First-principles data

## Cu₄NaS₃Se [P3m1]
AM05 results
remark: doubtful: it includes the strain energy of another functional's geometry
alloy formation enthalpy from the P3̄m1 parent compounds NaCu₄S₄ and NaCu₄Se₄: -5.625 meV atom⁻¹